Al3GaP3N (#38) by GGA-PBEsol (remark: without LO-TO splitting) → top zone-centre optical mode 598 1/cm
Hg2Cu2MgSr (#164) by GGA-PBEsol (remark: without LO-TO splitting) → top zone-centre optical mode 205 1/cm
ZrSc4C4 (#87) by GGA-PBEsol (remark: without LO-TO splitting) → top zone-centre optical mode 554 1/cm
Al3P2Sb (Cm), on the lattice of Ga3P2Sb by GGA-PBEsol (remark: without LO-TO splitting) → top zone-centre optical mode 435 1/cm
GaTaO4 (C2/m) by r²SCAN (remark: without LO-TO splitting) → top zone-centre optical mode 938 1/cm
Mg3BeS4 (#121) by HSE06 (remark: without LO-TO splitting) → top zone-centre optical mode 499 1/cm
AuPd2V (#123), +0.75% uniaxial strain parallel to [100] by HSE06 (remark: without LO-TO splitting) → top zone-centre optical mode 263 1/cm
Zr2O (#164) by LDA (remark: without LO-TO splitting) → top zone-centre optical mode 421 1/cm
ZnPbTe2 (#115), lattice fixed to that of HgZnTe2 by HSE06 (remark: without LO-TO splitting) → top zone-centre optical mode 220 1/cm
Ta3Cu2 (#164) by GGA-PBEsol (remark: without LO-TO splitting) → top zone-centre optical mode 219 1/cm
Y3Si2N3O4 (#119) by GGA-PBEsol (remark: without LO-TO splitting) → top zone-centre optical mode 978 1/cm
MoB (I41/amd), +0.8% biaxial strain in the (100) plane by GGA-PBEsol (remark: without LO-TO splitting) → top zone-centre optical mode 679 1/cm